Relaxed structures from a DFT study of MgZnO2 (Pmc21) with Nb on 12.5% of the Zn sites (2.6×10²¹ cm⁻³); ordered alloy, periodic array of neutral dopants, at the undoped r2SCAN lattice

They can include metastable forms, forms that only their symmetry keeps from distorting, and reference structures, such as a clean host or a free molecule. Many lattices were held, and may come from another functional.

A doped cell (8 Mg, 1 Nb, 16 O and 7 Zn atoms), relaxed in r2SCAN on the undoped crystal's lattice:
32
Lattice="0 -5.614 5.1527 0 5.614 5.1527 -6.5291 0 -5.1527" pbc="T T T"
O -4.897 -1.863 -1.997
Mg -6.502 -4.635 0.029
Zn -4.897 -1.898 0.02
Mg -3.199 0.893 0.039
Zn -4.897 3.828 0.09
O -4.897 1.847 0.345
O -3.264 -0.949 0.628
O -1.619 1.852 0.596
O -4.897 -3.762 0.757
Zn -4.897 1.889 2.488
Zn -1.568 -3.731 2.566
Mg -0.038 -1.027 2.576
Mg -3.245 -0.898 2.582
Zn -1.697 1.883 2.566
Mg -3.227 4.587 2.576
Nb -4.897 -3.764 2.94
O -3.161 -4.772 3.198
O -1.676 -1.875 3.179
O -4.897 -1.77 3.187
O -0.104 0.842 3.198
O -6.486 0.95 3.197
O -3.308 0.95 3.197
O -1.589 3.739 3.179
Zn -1.64 -1.882 5.166
Mg -0.065 0.893 5.192
Mg -3.292 0.979 5.182
Zn -1.625 3.732 5.166
O -1.646 1.852 5.749
O -3.246 -0.893 5.774
O -0.001 -0.949 5.78
O -0.019 4.721 5.774
Mg -0.02 -0.898 7.734

A doped cell (8 Mg, 1 Nb, 16 O and 7 Zn atoms, net moment 2.1 μB), relaxed in r2SCAN on the undoped crystal's lattice:
32
Lattice="0 -5.614 5.1527 0 5.614 5.1527 -6.5291 0 -5.1527" pbc="T T T"
O -4.897 -1.86 -1.998
Mg -6.501 -4.632 0.022
Zn -4.897 -1.882 0.016
Mg -3.194 0.899 0.046
Zn -4.897 3.824 0.071
O -4.897 1.842 0.34
O -3.26 -0.944 0.627
O -1.614 1.858 0.6
O -4.897 -3.747 0.743
Zn -4.897 1.891 2.483
Zn -1.574 -3.731 2.571
Mg -0.037 -1.026 2.574
Mg -3.244 -0.898 2.58
Zn -1.69 1.883 2.571
Mg -3.228 4.588 2.574
Nb -4.897 -3.769 2.918
O -3.162 -4.777 3.212
O -1.675 -1.874 3.179
O -4.897 -1.764 3.17
O -0.102 0.837 3.212
O -6.488 0.952 3.191
O -3.306 0.952 3.191
O -1.59 3.74 3.179
Zn -1.642 -1.877 5.166
Mg -0.07 0.899 5.199
Mg -3.293 0.982 5.175
Zn -1.623 3.737 5.166
O -3.252 -0.89 5.771
O -0.004 -0.944 5.78
O -1.651 1.858 5.753
O -0.013 4.724 5.771
Mg -0.021 -0.898 7.733

A doped cell (8 Mg, 1 Nb, 16 O and 7 Zn atoms, net moment 1 μB), relaxed in r2SCAN on the undoped crystal's lattice:
32
Lattice="0 -5.614 5.1527 0 5.614 5.1527 -6.5291 0 -5.1527" pbc="T T T"
O -4.897 -1.524 -1.71
O -4.897 1.61 -0.358
Mg -3.159 0.835 -0.127
Mg -6.505 -4.679 0.075
Zn -4.897 -1.796 0.177
O -1.646 1.835 0.539
O -6.492 4.654 0.548
Zn -4.897 3.401 0.621
O -4.897 -3.757 0.7
O -3.18 -0.917 0.686
Zn -1.46 -3.691 2.5
Mg -0.003 -1.03 2.527
Zn -1.805 1.923 2.5
Mg -3.262 4.584 2.527
Mg -3.212 -0.84 2.635
Zn -4.897 2.053 2.605
Nb -4.897 -3.676 2.813
O -4.897 -1.814 2.936
O -3.145 -4.703 2.972
O -0.119 0.911 2.972
O -1.644 -1.854 3.169
O -1.621 3.76 3.169
O -6.479 0.977 3.279
O -3.314 0.977 3.279
Mg -0.106 0.835 5.026
Zn -1.658 -1.896 5.154
Mg -3.289 0.935 5.227
Zn -1.606 3.718 5.154
O -3.301 -0.96 5.701
O -1.618 1.835 5.692
O -0.084 -0.917 5.839
Mg -0.052 -0.84 7.787
